DFT results

gas-phase ion-pair formation e⁻ + SiCl2(SMe) → SiCl(SMe)⁺ + Cl⁻ + e⁻ | PBE0-D3(BJ)//ωB97X-D3(BJ) (remark: not checked against measurements) | thermodynamic energy threshold E_thr at 0 K: 8.07 eV
PF(a) → F(a) + P(a) dissociation step on the Si-terminated (112) facet of tetragonal MoSi2 | optB88-vdW//rev-vdW-DF2 (remark: not checked against measurements; the surface itself rearranges) | reaction energy with each species adsorbed separately: -1.84 eV
a-HfO2 with an OH site density of 6.7 sites/nm², H2O adsorbed on a full inhibitor layer of aniline (bound by aniline + OH* → C6H6N* + H2O; 4.2 per nm²), lateral cell area: 1.19 nm² | ωB97M-V//r2SCAN+rVV10 (remark: r2SCAN+rVV10 missed its lab check on layers' densities and losses; one patch of a glass that a learned potential made) | ΔE_ads for the molecularly adsorbed state (negative = stable): -1.01 eV
the reaction Al(N(CH3)2)(C2H5)* → Al(N(CH3)2)* + C2H5* on Al/Sc-terminated Al3Sc(111) | optB88-vdW//rev-vdW-DF2 (remark: this method puts whole depositions too far uphill) | reaction energy with each species adsorbed separately: 0.66 eV